DFT results

r²SCAN+rVV10 run on fluorinated rutile SnO2(110) (9.3 F/nm²), reaction Sn* + 4 F* + 4 Htfac(g) → Sn vacancy + Sn(tfac)4(g) + 4 HF(g) (tfac = trifluoroacetylacetonate) at a top Sn atom (originally bonded to 5 O and 1 F), 1.29 nm² cell (remark: this method missed its lab check on which materials etch; sensitive to the slab's thickness; the last uptake includes an O atom's return to its site) finished: overall reaction energy per atom removed = 5.81 eV
r²SCAN+rVV10 run on ScF3 in its bulk form (Pm-3m), etch reaction ScF3(s) + CH3COOH(g) → ScF2(CH3COO)(g) + HF(g) finished: overall reaction energy per atom removed = 3.29 eV
HSE06-D3(BJ)//r²SCAN+rVV10 run on (-111) crystal plane of beta-phase ZrF4, as a surface, reaction Zr* + 4 F* + 3 HCOOH(g) → Zr vacancy + ZrF(HCOO)3(g) + 3 HF(g) at a top Zr atom (originally bonded to 6 F), 1.80 nm² cell (remark: r2SCAN+rVV10 missed its lab check on which materials etch) finished: overall reaction energy per atom removed = 3.02 eV
r²SCAN+rVV10 run on fivefold site of GaF3(01-12), reaction Ga* + 3 F* + 2 CH3SH(g) → Ga vacancy + GaF(SCH3)2(g) + 2 HF(g) at a top Ga atom (originally bonded to 5 F), 2.01 nm² cell (remark: this method missed its lab check on which materials etch) finished: overall reaction energy per atom removed = 4.33 eV